Computed values

When rock-salt YN (Fm-3m) is calculated with PBEsol, the polycrystalline P-wave velocity is 7.599 km s⁻¹, the aggregate shear-wave velocity VS is 4.665 km s⁻¹ and the Debye characteristic temperature from elastic data is 632.3 K.